DFT results

crystal & case & method & remark & result \\
\hline
an isolated pair of neutral Cu and Cd atoms & lowest electronic state found, positive if the Cd end is positive & scalar-relativistic r2SCAN & - & dipole moment (2.2 Å apart) 0.60 D; dipole moment (2.4 Å apart) 0.72 D \\
gaseous Pd(CO)3 & - & PBE0-D3(BJ) & - & dipole moment 0.00 D; HOMO energy -7.57 eV; calculated HOMO-LUMO gap 5.09 eV; zero-point energy 57.5 kJ/mol; standard entropy at 298 K 378 J/(mol K); harmonic wavenumber of the strongest infrared band 2146 cm-1 \\
isolated neutral K–Pd atom pair & lowest state identified, negative values mean the palladium end is negative & scalar-relativistic r2SCAN & - & dipole moment (2 Å apart) -5.83 D; dipole moment (2.2 Å apart) -5.98 D \\
gaseous SiH3(NHtBu) & - & PBE0-D3(BJ) & - & dipole moment 1.35 D; HOMO energy -6.73 eV; calculated HOMO-LUMO gap 6.46 eV; zero-point energy 428.8 kJ/mol; standard entropy at 298 K 378 J/(mol K); harmonic wavenumber of the strongest infrared band 952 cm-1 \\
gaseous NH2Cl & name: chloroamine & ωB97M-V without VV10//ωB97X-D3(BJ) & - & dipole moment 1.93 D; mean static electronic polarizability 4.01 Å³ \\
gaseous Ti(CF3)(OMe)3 & - & PBE0-D3(BJ) & - & dipole moment 4.77 D; HOMO energy -7.85 eV; calculated HOMO-LUMO gap 6.57 eV; zero-point energy 363.9 kJ/mol; standard entropy at 298 K 541 J/(mol K); harmonic wavenumber of the strongest infrared band 1206 cm-1 \\
gaseous Os(OH)2 & name: dihydroxoosmium & ωB97M-V without VV10//ωB97X-D3(BJ) & a ground state's spin is unsure & dipole moment 0.73 D \\
gaseous NbCl5(py) & py: pyridine & PBE0-D3(BJ) & - & dipole moment 6.40 D; HOMO energy -8.30 eV; calculated HOMO-LUMO gap 4.58 eV; zero-point energy 258.4 kJ/mol; standard entropy at 298 K 504 J/(mol K); harmonic wavenumber of the strongest infrared band 383 cm-1 \\
gaseous Zn(acac)2(PMe3) & acac: acetylacetonato & PBE0-D3(BJ) & - & dipole moment 3.40 D; HOMO energy -6.03 eV; calculated HOMO-LUMO gap 5.36 eV; zero-point energy 889.5 kJ/mol; standard entropy at 298 K 738 J/(mol K); harmonic wavenumber of the strongest infrared band 1660 cm-1 \\
gaseous WH2Cl & name: chlorodihydridotungsten & ωB97M-V without VV10//ωB97X-D3(BJ) & - & dipole moment 1.52 D \\
isolated neutral Mg–Hg atom pair & lowest state identified, negative values mean the mercury end is negative & scalar-relativistic r2SCAN & - & dipole moment (0.25 Å apart) -3.49 D; dipole moment (0.3 Å apart) -4.37 D; dipole moment (0.35 Å apart) -2.81 D; dipole moment (0.4 Å apart) -0.25 D; dipole moment (0.45 Å apart) 0.63 D; dipole moment (0.5 Å apart) -0.09 D \\
gaseous RhBr2 & - & PBE0-D3(BJ) & - & dipole moment 0.00 D; HOMO energy -8.11 eV; calculated HOMO-LUMO gap 3.36 eV; zero-point energy 3.8 kJ/mol; standard entropy at 298 K 314 J/(mol K); harmonic wavenumber of the strongest infrared band 330 cm-1 \\